Task: estimate the PBEsol ΔSCF on r2SCAN+rVV10 geometries result for an O atom (in C4O4W; bonded to C; one of 2 alike) of reacted W(CO)6 (split into C4O4W (on Al and Ru) and 2 × CO (on Ru)) on clean RuAl(110) surface (surface coverage 1.00 nm⁻²) (remark: its lab check passed, but had no case like this; other products may be lower; a charge-transfer final state, so the main line may lie higher).
Answer: BE(O 1s) relative to the Fermi edge with single-line experimental calibration 532.07 eV

Task: estimate the a collision-limit estimate on ωB97M-V//PBE0-D3(BJ) result for the gas-phase reaction AsCl3 → AsCl2 + Cl (remark: not checked against measurements).
Answer: upper limit of log10 k∞ (k∞ in s⁻¹) at 200 °C -16.7, upper limit of log10 k∞ (k∞ in s⁻¹) at 300 °C -10.8 and upper limit of log10 k∞ (k∞ in s⁻¹) at 400 °C -6.7

Q: What does PBEsol give for the band of the C-H stretch of CH3 bonded to N (the 3rd highest in wavenumber of 3 such; one mode per cell) at the reacting site after the step N-H* + Hf(NMe2)4 → N-Hf(NMe2)3* + HNMe2 on AlN(10-10), with one NH2 on each top Al and one H on each top N (0.9 nm² cell) (remark: the product may have lower forms)?
A: The ω_harm is 2843 cm-1.

Q: What does transition-state theory on HSE06-D3(BJ)//r2SCAN+rVV10 give for the reaction O-H* + MoO2Cl2 → O-MoO2Cl* + HCl at a full inhibitor layer of (dimethylamino)trimethylsilane (bound by SiMe3(NMe2) + H* → SiC3H9* + C2H7N; 2.7 per nm²) on amorphous WO3 slab with a surface OH density of 4.1 per nm², modeling the native oxide on tungsten (1.46 nm² slab cell, gas phase at 10 Pa) (remark: not checked against measurements; from a constrained structure, not a true saddle; one patch of a glass that a learned potential made; the products lie above the transition state; with estimated vibrations)?
A: The log₁₀ of the net reaction rate per surface site (s⁻¹) at 250 °C, side reactions ignored is -10.8, the log₁₀ of the net reaction rate per surface site (s⁻¹) at 400 °C, side reactions ignored is -8.0 and the log₁₀ of the net reaction rate per surface site (s⁻¹) at 550 °C, side reactions ignored is -6.4.

Q: What does B3LYP-D4/C-PCM with 12 explicit outer waters give for aqueous [SbF3(OH)]⁻ (seesaw, singlet)?
A: The average Sb–F bond length is 2.091 Å, the average Sb–OH bond length is 2.005 Å, the number of hydrogen bonds accepted from the solute by outer-shell water molecules is 1 and the number of hydrogen bonds accepted from outer-sphere water molecules is 5.

Task: estimate the rev-vdW-DF2 result for CH3OH adsorbed on the Mo (110) facet (remark: this method missed its lab check on binding energies).
Answer: Gibbs adsorption energy within the harmonic approximation at 200 °C and 10 Pa 0.33 eV, Gibbs adsorption energy within the harmonic approximation at 300 °C and 10 Pa 0.56 eV and Gibbs adsorption energy within the harmonic approximation at 400 °C and 10 Pa 0.79 eV

Q: What does r²SCAN give for interstitial B at the Si-terminated CoSi2(111)/N-terminated WC-type TaN(0001) coincidence interface (most stable interstitial site, one solute atom per 0.86 nm², matched at 7:12 surface cells, rotated by 10.9°, TaN strained by -2.2% and -2.2%) (remark: not checked against measurements; an idealized interface, with no sites tried inside the TaN; a lower structure may exist; the clean interface may be only metastable)?
A: The segregation energy from the CoSi2 lattice interior, interstitial reference site (negative = stable segregation) is -3.01 eV.

Task: estimate the ωB97M(2)//PBE0-D3(BJ) result for the gas-phase reaction GaF3 + H2O → GaF2(OH) + HF (remark: not checked against measurements).
Answer: reaction enthalpy change, ΔH_rxn (298 K) 13.6 kJ mol⁻¹

Task: estimate the r²SCAN result for an In atom (neighbours O at 2.08, 2.09, 2.11, 2.17 and 2.28 Å; H at 2.02 Å; nearest metal Ga at 2.99 Å; 2.02 Å from the defect) at an O vacancy holding two H (charge +1; as two H on metals; the missing O was bonded to 3 In and 1 Zn; nearest metals Zn at 1.7 Å, In at 2.3 Å, In at 2.3 Å, In at 2.5 Å and Zn at 3.0 Å) in amorphous InGaZnO4 (remark: a learned potential made the glass; the structure isn't a minimum in HSE06; this method's Ga and In couplings were 30 to 70% too small in two measured radicals; the isotropic part lacks core polarization; this form is never the stable one in HSE06).
Answer: a_iso(¹¹⁵In) -125 MHz, weakest principal hyperfine coupling to the indium-115 nucleus -101 MHz, principal hyperfine parameter Aii of ¹¹⁵In (second largest in magnitude) -135 MHz and ¹¹⁵In hyperfine coupling tensor principal component (largest in magnitude) -139 MHz

Task: estimate the ωB97X-D3(BJ) result for gaseous Si(NMe2)2(NEtMe)⁻ (singlet, anion of: bis(dimethylamido)(ethylmethylamido)silicon).
Answer: min. Si-N distance (centre to ligand) 1.817 Å, longest center-to-ligand Si–N distance 1.841 Å, smallest N–Si–N bond angle 96 deg and widest N–Si–N angle 106 deg

Q: What does transition-state theory with Eckart tunneling on CCSD(T)//ωB97X-D3(BJ) give for the gas-phase formation of WCl5I and HCl from WCl6 and HI by protonolysis (remark: the same calculation in ωB97M-V missed its lab check on rates; its basis overbinds saddles with such heavy atoms, so the barrier is probably too low)?
A: The base-10 logarithm of the limiting high-pressure rate constant k∞ in cm³ molecule⁻¹ s⁻¹ at 100 °C is -28.7, the base-10 logarithm of the limiting high-pressure rate constant k∞ in cm³ molecule⁻¹ s⁻¹ at 200 °C is -25.2, the base-10 logarithm of the limiting high-pressure rate constant k∞ in cm³ molecule⁻¹ s⁻¹ at 300 °C is -22.9 and the base-10 logarithm of the limiting high-pressure rate constant k∞ in cm³ molecule⁻¹ s⁻¹ at 400 °C is -21.2.

Task: estimate the ωB97X-D3(BJ) result for the product complex of the gas-phase ligand exchange Ru(C2H5)Cp(CO)2 + AlCl3 → RuCpCl(CO)2 + Al(C2H5)Cl2 (S = 0).
Answer: d(Ru–C) for the bond broken by the reaction 5.46 Å, bond order (Mayer) of the Ru–C bond broken on going from reactants to products 0.00, d(Al–Cl) for the bond broken by the reaction 2.29 Å, bond order (Mayer) of the Al–Cl bond broken on going from reactants to products 0.63, d(Ru–Cl) for the bond formed by the reaction 2.42 Å and Mayer bond order (MBO) of the Ru–Cl bond created during the reaction 0.65